Calculated properties

r2SCAN+rVV10 run on 1L Bi₂Se₃ contacted by Al(100) finished: unrelaxed work of separation W_sep = 0.491 J m⁻², sheet-to-surface distance = 2.73 Å, work function Φ of the contact = 4.37 eV, vacuum-level shift ΔE_vac upon sheet adsorption = 0.292 eV
r2SCAN+rVV10 run on 1L GeS contacted by Al(100) finished: unrelaxed work of separation W_sep = 0.569 J m⁻², sheet-to-surface distance = 2.73 Å, work function Φ of the contact = 4.43 eV, vacuum-level shift ΔE_vac upon sheet adsorption = -0.198 eV
r2SCAN+rVV10 run on 1L WSSe (S side down) contacted by NbS₂ finished: unrelaxed work of separation W_sep = 0.322 J m⁻², sheet-to-surface distance = 3.21 Å, work function Φ of the contact = 6.30 eV, vacuum-level shift ΔE_vac upon sheet adsorption = -1.20 eV
r2SCAN+rVV10 run on 1L α-In₂Se₃ (tetrahedral In down) contacted by PdTe₂ finished: unrelaxed work of separation W_sep = 0.292 J m⁻², sheet-to-surface distance = 3.10 Å, work function Φ of the contact = 4.78 eV, vacuum-level shift ΔE_vac upon sheet adsorption = 1.22 eV